DFT results

[DFT-PBE] LaScTa2O8 (Cm), neutral Cu interstitial, 24-atom cell, from the pure elements: formation energy = 3.06 eV
[DFT-PBEsol] InAlS3 (R3c): formation energy = -0.83 eV per atom
[DFT-PBEsol] BaAlSi (P-6m2), Ga atom occupying a Si lattice site, 12.5% Ga substitution: density of states within about 0.4 eV of the Fermi level = 0.544 states/eV per atom
[RPBE] CuGaPCl (R3m), (11-20) surface, 7.7 Å film: electron affinity = 3.49 eV
[GLLB-SC] ordered TiPtGe0.75Si0.25 (Amm2), Hf atom occupying a Ti lattice site (site 2 of 3), 1 out of 8: computed widest gap near the Fermi level = 1.457 eV, computed gap between filled and empty levels = 1.457 eV
[DFT (LDA)] (010) AlNbO4 surface (Cmmm), 6.5 Å slab: surface energy = 0.56 J/m²
[DFT-PBEsol] HfMoN2 (P-6m2), neutral N vacancy (next to 3 Hf and 2 Mo), 32-atom supercell, referenced to the pure elements: formation energy = 2.03 eV
[PBE+D3(BJ)] Sn3S2Se4 (R3): hole mass (harmonic mean over directions) = 0.714 m_e